According to r2SCAN, RuNiSi (space group P3m1) has a lattice parameter a of 4.013 angstrom and a lattice parameter c of 5.074 angstrom. According to PET-OMat-S (machine-learned potential), Rh₂Pt₄In₃Sn₅ (space group Pm) has a bulk modulus K of 103 GPa.